low-density a-InGaZnO4 (ρ = 5.53 g/cm³), O atom (bonded to 2 In and 1 Ga; 2.84 Å from the defect) at interstitial H (charge +1; as a hydroxyl; nearest metals Ga at 2.4 Å, Ga at 2.6 Å, Zn at 2.6 Å, Zn at 2.9 Å and Ga at 3.0 Å) | r2SCAN (remark: not checked against measurements; a learned potential made the glass; without the cell's charged background, about 0.2 eV higher per unit of positive charge; with the core hole its sign may differ) | initial-state O 1s binding energy relative to the average for oxygen in the defect-free film: -0.03 eV | initial-state oxygen 1s core-electron binding energy minus that of the same atom without the defect: 0.24 eV